{"compound": "Gd5N", "space_group": "C2/m", "method": "r²SCAN+rVV10", "formation energy from the elements [eV atom⁻¹]": -0.6}
{"compound": "SrLa2Ta2N6", "space_group": "I4/mmm", "method": "DFT (r2SCAN)", "formation energy from the elements [eV atom⁻¹]": -1.5}
{"compound": "ilmenite CdSnO3", "method": "r²SCAN+rVV10", "formation energy from the elements [eV atom⁻¹]": -1.7}
{"compound": "Fe7Tc(AsO4)8", "space_group": "Pm", "method": "r²SCAN+U", "formation energy from the elements [eV atom⁻¹]": -1.5}
{"compound": "AgCd2InS4", "space_group": "Cm", "method": "HSE06+D3", "formation energy from the elements [eV atom⁻¹]": -0.6}
{"compound": "WGa15Ge4Sb8Te4", "space_group": "Cm", "method": "r²SCAN+rVV10", "formation energy from the elements [eV atom⁻¹]": -0.1}
{"compound": "EuOs2P2", "space_group": "I4/mmm", "method": "DFT (r2SCAN)", "formation energy from the elements [eV atom⁻¹]": -0.8}
{"compound": "Li2OsO4", "space_group": "P-1", "method": "r²SCAN+rVV10", "formation energy from the elements [eV atom⁻¹]": -1.6}
{"compound": "CaC2-type BaO2", "expt.": "formation enthalpy = -634.3 kJ/mol (single crystal, 298 K)", "method": "PBE0", "formation energy from the elements [eV atom⁻¹]": -1.9}
{"compound": "Tl2ZrS3", "space_group": "P21/m", "method": "r²SCAN+rVV10", "formation energy from the elements [eV atom⁻¹]": -1.2}
{"compound": "ordered ZnTe0.5S0.5", "space_group": "Cm", "method": "r²SCAN+rVV10", "formation energy from the elements [eV atom⁻¹]": -0.7}
{"compound": "Y2Ni5Cu5", "space_group": "Pmmm", "method": "DFT (r2SCAN)", "formation energy from the elements [eV atom⁻¹]": -0.2}
{"compound": "RhSiTe", "space_group": "Pbca", "method": "DFT (r2SCAN)", "formation energy from the elements [eV atom⁻¹]": -0.6}
{"compound": "CuSi2P3", "space_group": "Cc", "method": "r²SCAN+rVV10", "formation energy from the elements [eV atom⁻¹]": -0.3}
{"compound": "rutile FeF2", "expt.": "formation enthalpy = -711.3 kJ/mol (298 K)", "method": "DFT (r2SCAN)", "formation energy from the elements [eV atom⁻¹]": -2.4}
{"compound": "HfTiNbC3", "space_group": "Imm2", "method": "DFT (r2SCAN)", "formation energy from the elements [eV atom⁻¹]": -0.9}